DFT results

Calculations on the reaction O-H* + HfCp(OMe)3 → O-Hf(C5H5)(OMe)2* + MeOH (HfCp(OMe)3 = (cyclopentadienyl)trimethoxohafnium) on OH-terminated wz-CoO(0001), 5.7 bridge-bonded OH per nm², a model for cobalt's native oxide (lateral cell area: 1.40 nm²) with r2SCAN+rVV10 (remark: not checked against measurements) yield a reaction energy with the products still adsorbed, referenced to the separated reactants of -1.99 eV, an E(separated products) − E(separated reactants) of -1.22 eV and a gaseous product desorption energy of 0.77 eV. Calculations on crystalline Si3Ge (P-4m2) with 1.9×10²⁰ cm⁻³ of B impurities at 1.56% Ge-site occupancy (chemically ordered alloy, periodic neutral impurities, r2SCAN lattice of the undoped host, spin-orbit coupling neglected) with LAK on r2SCAN geometries (remark: the same calculation in HSE06 missed its lab check) yield a theoretical E_g(charged) − E_g(neutral) for the undoped host with as many holes in jellium of 0.004 eV, an optical mass of the pristine host at the same hole density with compensating jellium of 0.329 m_e and an unscreened intraband plasma energy ħω_p of the undoped host cell charged with an equal number of holes in jellium of 0.889 eV. With RPBE, we obtain for a Σ25 (710)/[001] symmetric tilt boundary in fcc aluminum (remark: the same calculation in r2SCAN missed its lab check) a grain boundary energy of 0.470 J m-2. Calculations on a complex of Sn on the Ga site and a N monovacancy in GaN (spin state with total moment 0 μB for defect charge +2 and 1 μB for defect charge +1) with DFT-r2SCAN (remark: this method missed its lab check) yield a double donor level (2+/+) above E_v of 1.85 eV and a double donor level (2+/+) below E_c of 0.52 eV. With r2SCAN with HSE06 band edges, we obtain for I on the As site in AlAs (remark: a charge may not be stable; such peaks were too low in GaN) a PL peak position for radiative hole capture by the +1 charge state of 1.07 eV. Calculations on an In atom (neighbours O at 2.08, 2.14, 2.16 and 2.39 Å; nearest metal Zn at 3.24 Å; 2.04 Å from the defect) with the most spin in its sphere at an O vacancy (charge +1; the missing O was bonded to 1 In, 1 Ga and 1 Zn; nearest metals In at 2.0 Å, Ga at 2.1 Å, Zn at 2.2 Å, Ga at 3.3 Å and Ga at 3.7 Å) in amorphous InGaZnO_x (In/Ga/Zn molar ratio 1/4/1) with DFT-r2SCAN (remark: a learned potential made the glass; this form is never the stable one in HSE06) yield a s contribution to the local spin moment in the PAW sphere of 0.136 electrons, a p-orbital spin population in the atom's PAW sphere of 0.072 electrons and a local d spin magnetization in the PAW sphere of 0.006 electrons. Calculations on Ge-Si bond breaking by HF2⁻(aq) in SiGe modeled as a GeH3-SiH3 cluster (reactants plus 3 explicit H2O, etchant conc. 1 M, direct non-adduct route) with ωB97M-V/SMD//B3LYP-D4 (remark: this method missed its lab check) yield an electronic complexation energy (reactant complex minus separated reactants) of -17.7 kJ/mol, an electronic energy of the transition state relative to the separated reactants (Ge-F forms, Ge-Si breaks and H transfer) of 118.7 kJ/mol and an electronic energy of the product complex relative to the isolated reactants of -37.8 kJ/mol. Calculations on benzoic acid adsorbed on Mo(110) (clean surface) (lateral cell area: 1.12 nm²) with optB88-vdW//r2SCAN+rVV10 (remark: not checked against measurements) yield a non-dissociative adsorption energy (negative if bound) of -3.52 eV. With r2SCAN+rVV10//rev-vdW-DF2, we obtain for the reaction Rh(Me-amd)(CO)2* → Rh(Me-amd)(CO)* + CO* on Al/Rh-terminated RhAl(110) (Me-amd: N,N'-dimethylacetamidinate) (remark: this method puts whole depositions too far uphill) a reaction energy at infinite separation of the adsorbed species of -0.80 eV. Calculations on α-PbO2-type TiO2 with 2 N for O and 1 O vacancy in 16 formula units (lowest-energy config. found, stress σ = 0) with DFT (LDA) (remark: the same calculation in r2SCAN+rVV10 missed its lab check; these methods wrongly put other TiO2 phases below rutile; the α-PbO2-type cell's phonons weren't tested) yield a relative phase energy E − E(rutile) of -11.9 meV per formula unit. Calculations on solid W(iPr-amd)(C5Me5)(CO)2 (molecular P212121 phase with a 4-formula-unit primitive cell) with r2SCAN+rVV10//rev-vdW-DF2 (remark: the same calculation in rev-vdW-DF2 missed its lab check on differences between like compounds) yield a ΔE_sub (static, no vibrations) of 147.1 kJ/mol and an estimated sublimation enthalpy ΔH_sub at 298 K (static ΔE_sub − 2RT) of 142.1 kJ/mol. With r2SCAN with HSE06 band edges, we obtain for an interstitial Mo atom in tetragonal TiBaO3 [P4mm] (remark: the perfect host is probably unstable at 0 K; a lower state may be missing; less sure for a partly filled d or f shell; the host's gap is unsure) a transition level (5+/4+) above E_v of 1.87 eV, a transition level (5+/4+) below E_c of 1.43 eV, a double donor level (2+/+) above E_v of 2.80 eV and a double donor level (2+/+) below E_c of 0.50 eV. With rev-vdW-DF2//r2SCAN+rVV10, we obtain for O3 adsorbed on bare GaAs(110) (coverage 0.74 per nm², intact) (remark: the same calculation in r2SCAN+rVV10 missed its lab check; at best metastable, as a reacted form is lower in r2SCAN+rVV10; a bond of the surface opens) an adsorption energy (negative if bound) of -2.22 eV. With ωB97X-D3(BJ), we obtain for gaseous Al(OSiH2OSiH2OSiH2OSiH2CH3)(CH3)2 a dipole moment of 3.85 D. Calculations on the removal of one surface atom as ZnBr2(g) on InGaZnO4 (amorphous, initially bare) after 2-for-1 substitution of Br for O at 0.9 O sites per square nanometer (lateral cell area of 1.16 nm²) with HSE06//r2SCAN+rVV10 (remark: not checked against measurements; an upper bound; one patch of a glass that a learned potential made) yield an E_rem, lowest value among the sites found, any ligands sourced from the surface of 3.79 eV. With PBE0-D3(BJ)//ωB97X-D3(BJ), we obtain for gaseous Co(OMe) (name: methoxocobalt) (remark: not checked against measurements) a vertical detachment energy of the anion of 1.31 eV. With r2SCAN+rVV10, we obtain for tetragonal (P42/nmc) HfO2 with Mo on 6.25% of the cation sites and compensating vacancies on 3.12% of the cation sites (stress-free, one quasi-random Hf29Mo2O64 cell) (remark: the tetragonal cell is distorted, and is tetragonal only on average) a volume per cation of 33.21 Å³. With DFT-r2SCAN, we obtain for an N dangling bond (backed by three Ga) near the interface of Al2O3 on GaN(0001) (1.0 Å into the GaN from interface 2, the N face, (000-1), of GaN against Al2O3, total charge +1, reaction: among the atoms of N-H + H on an anion, a step that breaks N-H, O-H, Al-O, Al-O and Al-O and forms N-H, O-Al and O-H) (remark: one path at one site in one model; not checked against measurements) a final-state energy E_FS measured from the separated neutral dangling bond, gas-phase H2 and hole at the top of the GaN valence band of -3.36 eV. Calculations on W adatom on free-standing monolayer 2H-WS2 with DFT-HSE06 (remark: the same atoms are lower as another defect; such sites, shapes and spins missed their lab check) yield a total spin magnetisation (q = +1) of 5 μ_B, a total spin magnetisation (q = 0) of 0.0 μ_B and a total spin magnetisation (q = -1) of 1 μ_B. Calculations on an N atom (bonded to 2 C and Ta; N-C 1.45 to 1.46 Å, N-Ta 1.98 Å) of intact adsorbed Ta(NMe2)5 on Si(100)-(2×1), with one OH and one H on each dimer, and every OH on the same side of the row (coverage 0.85 per nm²) with PBEsol ΔSCF on r2SCAN+rVV10 geometries (remark: not checked against measurements) yield a core-level N 1s binding-energy shift (relative to N bonded to 2 C and Ta in gaseous Ta(NMe2)5, 1.45, 1.45 and 1.98 Å from its heavy neighbours) of -0.65 eV. Calculations on a Si atom (in H4NSi3; bonded to H and N, and to 2 Ru and 2 Al of the surface) of reacted trisilylamine (split into H4NSi3 (on Al and Ru) and 5 × H (on Ru)) on clean (110) surface of RuAl (adsorbed at an areal density of 1.00/nm²) with r2SCAN on r2SCAN+rVV10 geometries (remark: other products may be lower) yield a ground-state Bader charge of Si of 1.34 e, a Bader charge on core-ionised Si, counting the hole's positive charge of 0.59 e and a core-hole-induced increase in the adsorbate's Bader electron count (overestimates CT) of 1.33. Calculations on P on C's site in 4H-SiC [P63mc] (in its lowest form at each charge) with DFT-r2SCAN (remark: not checked against measurements) yield a lowest eigenvalue of the elastic dipole tensor in charge state +1, with the Fermi level at the VBM (positive for lattice expansion) of 13.8 eV, an elastic dipole P_mid (intermediate eigenvalue, positive for outward expansion of the crystal), charge +1, E_F = VBM of 18.1 eV and a largest principal value of the elastic dipole tensor in charge state +1 with the Fermi level at the VBM (positive for lattice expansion) of 18.1 eV. Calculations on InMgLi2 [Fm-3m] with DFT-PBEsol (remark: not checked against measurements) yield a square of the Drude plasma energy, (ħω_p)² of 43.9 eV². Calculations on the step in which adsorbed CH3CH2OH and adsorbed Cl react to give adsorbed CH3CH2O and adsorbed HCl on Co(0001) with RPBE//rev-vdW-DF2 (remark: not checked against measurements) yield a reaction energy at infinite separation of the adsorbed species of 1.01 eV.